r2SCAN+rVV10 gives the removal of one surface atom as AlO(g) on O-adsorbed NiAl(110) (θ = 17.3 O/nm², initially adsorbate-free surface) (0.92 nm² cell) (remark: not checked against measurements; a rebuilt layer, which a real surface needn't reach; an upper bound; its electronic state is in doubt; r2SCAN+rVV10's magnetism here may be an artefact) an energy cost of removal at the easiest site found, with any ligands abstracted from the surface of 6.86 eV.
r2SCAN+rVV10 gives the removal of one surface atom as HfCl4(g) on amorphous HfO2 with 6.7 OH/nm² after adsorption of 6.7 HCl/nm² (1.20 nm² cell) (remark: not checked against measurements; a rebuilt layer, which a real surface needn't reach; an upper bound; one patch of a glass that a learned potential made) an energy cost of removal at the easiest site found, with any ligands abstracted from the surface of 3.08 eV.
r2SCAN+rVV10 predicts that the removal of one surface atom as AlF3(g) on initially bare amorphous Al2O3, after adsorbing 9.9 HF per nm² (1.11 nm² cell) (remark: not checked against measurements; a rebuilt layer, which a real surface needn't reach; an upper bound; one patch of a glass that a learned potential made; the slab may be too thin) has an energy cost of removal at the easiest site found, with any ligands abstracted from the surface of 4.52 eV.
r2SCAN+rVV10 predicts that the removal of one surface atom as SiF3(g) on silicon (100) surface, initially bare with p(2×2) buckled dimers, after adsorption of 6.8 × 10¹⁴ HF molecules/cm² (1.18 nm² cell) (remark: not checked against measurements; a rebuilt layer, which a real surface needn't reach; an upper bound) has an energy cost of removal at the easiest site found, with any ligands abstracted from the surface of 3.22 eV.
r2SCAN+rVV10 predicts that the removal of one surface atom as RuO2Cl2(g) on Ru(0001) precovered with 1/4 ML O in hcp hollow sites (2×2) after adsorption of 4.0 Cl atoms per nm² (1.01 nm² cell) (remark: not checked against measurements; a rebuilt layer, which a real surface needn't reach; an upper bound) has an energy cost of removal at the easiest site found, with any ligands abstracted from the surface of 9.42 eV.
r2SCAN+rVV10 predicts that the removal of one surface atom as H2O(g) on otherwise bare Y2O3(111) slab in the bixbyite structure carrying 6.2 adsorbed HCl per nm² (1.94 nm² cell) (remark: not checked against measurements; a rebuilt layer, which a real surface needn't reach; an upper bound) has an energy cost of removal at the easiest site found, with any ligands abstracted from the surface of 0.77 eV.
r2SCAN+rVV10 predicts that the removal of one surface atom as Al(g) on initially bare Al(110), after adsorbing 1.1 N per nm² (0.90 nm² cell) (remark: not checked against measurements; an upper bound) has an energy cost of removal at the easiest site found, with any ligands abstracted from the surface of 3.74 eV.
RPBE//r2SCAN+rVV10 predicts that the removal of one surface atom as SiCl4(g) on rearranged form of α-cristobalite SiO2(101) with NH2, after replacing 3.7 NH2 per nm² by Cl (1.63 nm² cell) (remark: not checked against measurements; an upper bound; the surface is metastable, as it has a lower form) has an energy cost of removal at the easiest site found, with any ligands abstracted from the surface of 11.29 eV.
r2SCAN+rVV10 predicts that the removal of one surface atom as Pt(g) on Br-covered Pt(111) at a coverage of 3.7 Br atoms/nm², starting from the clean surface (0.80 nm² cell) (remark: not checked against measurements; an upper bound) has an energy cost of removal at the easiest site found, with any ligands abstracted from the surface of 6.46 eV.
r2SCAN+rVV10 gives the removal of one surface atom as AlF3(g) on AlN(10-10), with one F on each top Al and one H on each top N, after replacing 2.2 N per nm² by 3 F each (0.93 nm² cell) (remark: not checked against measurements; a rebuilt layer, which a real surface needn't reach; an upper bound) an energy cost of removal at the easiest site found, with any ligands abstracted from the surface of 2.66 eV.
r2SCAN+rVV10 gives the removal of one surface atom as Cu(g) on Cl-covered Cu(100) at a coverage of 11.8 Cl atoms/nm², starting from the clean surface (1.01 nm² cell) (remark: not checked against measurements; a rebuilt layer, which a real surface needn't reach; an upper bound) an energy cost of removal at the easiest site found, with any ligands abstracted from the surface of 4.83 eV.
r2SCAN+rVV10 predicts that the removal of one surface atom as SiF3(g) on 4H-SiC(0001), with one H on each top Si atom, after adsorbing 6.1 HF per nm² (0.98 nm² cell) (remark: not checked against measurements; a rebuilt layer, which a real surface needn't reach; an upper bound; on the hexagonally stacked one of this polytype's two terraces) has an energy cost of removal at the easiest site found, with any ligands abstracted from the surface of 3.38 eV.
rev-vdW-DF2//r2SCAN+rVV10 predicts that the removal of one surface atom as PCl3(g) on Cl-adsorbed InP(110) (θ = 4.1 Cl/nm², initially adsorbate-free surface) (1.47 nm² cell) (remark: not checked against measurements; a rebuilt layer, which a real surface needn't reach; an upper bound) has an energy cost of removal at the easiest site found, with any ligands abstracted from the surface of 3.90 eV.
r2SCAN+rVV10 gives the removal of one surface atom as NiCl2(g) on formerly bare NiO(100) after exchanging 5.8 O per nm² for Cl at 2 Cl per O (1.38 nm² cell) (remark: not checked against measurements; a rebuilt layer, which a real surface needn't reach; an upper bound) an energy cost of removal at the easiest site found, with any ligands abstracted from the surface of 2.51 eV.
HSE06//r2SCAN+rVV10 predicts that the removal of one surface atom as GeI4(g) on Ge(111):H (one H per top Ge atom) after 4.8 nm⁻² of the H is displaced by I (1.25 nm² cell) (remark: not checked against measurements; an upper bound) has an energy cost of removal at the easiest site found, with any ligands abstracted from the surface of 4.78 eV.
r2SCAN+rVV10 predicts that the removal of one surface atom as MoO2F2(g) on slab of Mo(110) with preadsorbed O (0.50 ML, 2×1 pattern, threefold hollow positions) and 10.7 F atoms subsequently adsorbed per nm² (1.12 nm² cell) (remark: not checked against measurements; a rebuilt layer, which a real surface needn't reach; an upper bound) has an energy cost of removal at the easiest site found, with any ligands abstracted from the surface of 1.81 eV.
r2SCAN+rVV10 predicts that the removal of one surface atom as ZnCl2(g) on reorganized amorphous InGaZnO4 surface with OH termination after HCl adsorption to a coverage of 6.9 nm⁻² (1.16 nm² cell) (remark: not checked against measurements; a rebuilt layer, which a real surface needn't reach; an upper bound; one patch of a glass that a learned potential made) has an energy cost of removal at the easiest site found, with any ligands abstracted from the surface of 1.69 eV.
HSE06//r2SCAN+rVV10 predicts that the removal of one surface atom as TiBr4(g) on initially adsorbate-free anatase TiO2(101) with 3.4 × 10¹⁴ O atoms/cm² replaced, 2 Br for each O (1.16 nm² cell) (remark: not checked against measurements; an upper bound) has an energy cost of removal at the easiest site found, with any ligands abstracted from the surface of 1.18 eV.
r2SCAN+rVV10 predicts that the removal of one surface atom as AgBr(g) on Br-covered Ag(100) at a coverage of 6.0 Br atoms/nm², starting from the clean surface (1.33 nm² cell) (remark: not checked against measurements; an upper bound) has an energy cost of removal at the easiest site found, with any ligands abstracted from the surface of 3.60 eV.
rev-vdW-DF2//r2SCAN+rVV10 gives the removal of one surface atom as Ir(g) on H-covered Ir(100) at a coverage of 6.8 H atoms/nm², starting from the clean surface (1.18 nm² cell) (remark: not checked against measurements; an upper bound) an energy cost of removal at the easiest site found, with any ligands abstracted from the surface of 8.42 eV.
RPBE//r2SCAN+rVV10 predicts that the removal of one surface atom as SiCl4(g) on (0001) face of β-Si3N4 (6.0 NH2 + 6.0 NH per nm²) after adsorption of 4.0 HCl per nm² (1.50 nm² cell) (remark: not checked against measurements; an upper bound) has an energy cost of removal at the easiest site found, with any ligands abstracted from the surface of 2.04 eV.
rev-vdW-DF2//r2SCAN+rVV10 predicts that the removal of one surface atom as Pd(g) on Cl-covered Pd(110) at a coverage of 2.3 Cl atoms/nm², starting from the clean surface (0.86 nm² cell) (remark: not checked against measurements; an upper bound; its electronic state is in doubt; r2SCAN+rVV10's magnetism here may be an artefact) has an energy cost of removal at the easiest site found, with any ligands abstracted from the surface of 4.27 eV.
RPBE//r2SCAN+rVV10 gives the removal of one surface atom as SiO(g) on Si0.5Ge0.5(100)-(2×1), with one Cl on each dimer atom, after adsorbing 19.6 O per nm² (1.23 nm² cell) (remark: not checked against measurements; a rebuilt layer, which a real surface needn't reach; an upper bound; one random arrangement of the alloy) an energy cost of removal at the easiest site found, with any ligands abstracted from the surface of 5.36 eV.
RPBE//r2SCAN+rVV10 gives the removal of one surface atom as ZnCl2(g) on initially clean w-ZnO(10-10) after exchanging 3.0 O per nm² for 2 Cl each (1.34 nm² cell) (remark: not checked against measurements; a rebuilt layer, which a real surface needn't reach; an upper bound) an energy cost of removal at the easiest site found, with any ligands abstracted from the surface of 1.22 eV.
HSE06//r2SCAN+rVV10 gives the removal of one surface atom as CF4(g) on diamond (100) surface, initially bare with (2×1) symmetric dimers, with 15.8 × 10¹⁴ F atoms/cm² adsorbed (1.01 nm² cell) (remark: not checked against measurements; an upper bound; r2SCAN+rVV10's magnetism here may be an artefact) an energy cost of removal at the easiest site found, with any ligands abstracted from the surface of 6.82 eV.
HSE06//r2SCAN+rVV10 predicts that the removal of one surface atom as SF4(g) on monolayer MoS2, after replacing 5.7 S per nm² by F (1.40 nm² cell) (remark: not checked against measurements; a rebuilt layer, which a real surface needn't reach; an upper bound) has an energy cost of removal at the easiest site found, with any ligands abstracted from the surface of 12.12 eV.
rev-vdW-DF2//r2SCAN+rVV10 predicts that the removal of one surface atom as SnF4(g) on rutile SnO2(110) fluorinated to 4.7 terminal and 4.7 bridging F/nm² and then modified by replacing 1.6 O/nm² at 2 F per O removed (1.29 nm² cell) (remark: not checked against measurements; a rebuilt layer, which a real surface needn't reach; an upper bound; sensitive to the slab's thickness) has an energy cost of removal at the easiest site found, with any ligands abstracted from the surface of 2.58 eV.
HSE06//r2SCAN+rVV10 predicts that the removal of one surface atom as InCl3(g) on hydroxyl-covered (111) facet of bixbyite-structured In2O3 carrying 3.4 bridged OH groups per square nanometer, after taking up 2.3 HCl per square nanometer (1.78 nm² cell) (remark: not checked against measurements; a rebuilt layer, which a real surface needn't reach; an upper bound) has an energy cost of removal at the easiest site found, with any ligands abstracted from the surface of 4.84 eV.
r2SCAN+rVV10 predicts that the removal of one surface atom as TiBr4(g) on Br-adsorbed TiN(100) (θ = 5.6 Br/nm², initially adsorbate-free surface) (0.71 nm² cell) (remark: not checked against measurements; an upper bound) has an energy cost of removal at the easiest site found, with any ligands abstracted from the surface of 5.50 eV.